Simulation summary

Crystal & Space group & System & experiment & Theory & Result \\
\hline
bismuth telluride & R$\bar{3}$m & 2D sheet, 1 layer & Bi2Te3 (R-3m): ionisation energy = 5.3 eV (photoemission threshold) & PBE+D3(BJ) & VBM depth below vacuum 5.4 eV \\
cobalt & Fm$\bar{3}$m & (001) slab, 14.0 Å film & - & PBEsol & total magnetic moment per atom 1.6 μB/atom \\
CoCuSn$_2$ & P$\bar{3}$m1 & neutral Sn-on-Cu antisite, 36-atom cell, from the pure elements & - & PBEsol & E$_f$ 0.6 eV \\
HfSiC$_2$ & P3m1 & P dopant on a C site (next to 1 Hf and 3 Si), 8.33% P & - & r2SCAN & lattice parameter along the a axis 3.385 Å; c-axis lattice parameter 5.488 Å; mean dopant–neighbour distance over the 4 closest atoms 2.428 Å; relative change in volume per atom 3.996 % \\